- gas-phase protolysis MnCp2 + HBr → MnCpBr + CpH: ωB97M-V//ωB97X-D3(BJ) (remark: this method missed its lab check on activation energies; a ground state's spin is unsure) activation enthalpy at 298 K (from separated reactants, sextet path) 10.3 kJ/mol
- monoclinic hafnium(IV) oxide (P2<sub>1</sub>/c), N replacing O complexed with Sc replacing Hf, charge -1, spin 1/2, on the O site with 4 Hf at a mean 2.20 Å, about C1 symmetry, nucleus: O with 4 Hf at 2.12 to 2.29 Å, 2.61 Å from the atom with the most spin: HSE06 (remark: this charge is never the stable one) principal component of A(¹⁷O) with the smallest absolute value -6.36 MHz, ¹⁷O A-tensor eigenvalue of intermediate magnitude -6.45 MHz, ¹⁷O HFC principal value A<sub>ii</sub> (greatest in magnitude) -19.2 MHz, core-polarisation term of the isotropic ¹⁷O HFCC 3.21 MHz
- anatase TiO<sub>2</sub>:Sc (2 Sc replacing Ti, 1 O vacancy, 24-formula-unit cell), most stable of the configurations tested, unstressed: r2SCAN+rVV10 (remark: this method missed its lab check; these methods wrongly put other TiO2 phases below rutile) total energy referenced to the rutile polymorph -11.5 meV per formula unit
- Al/Cu-terminated η2-CuAl(001) (axes b < c < a) with adsorbed cyclo[CH<sub>2</sub>CH<sub>2</sub>CH<sub>2</sub>CH<sub>2</sub>CH<sub>2</sub>CH<sub>2</sub>CH<sub>2</sub>CH<sub>2</sub>]: rev-vdW-DF2 (remark: this method missed its lab check on binding energies) G<sub>ads</sub> (harmonic), 10 Pa, 200 °C 0.62 eV, G<sub>ads</sub> (harmonic), 10 Pa, 300 °C 0.87 eV, G<sub>ads</sub> (harmonic), 10 Pa, 400 °C 1.11 eV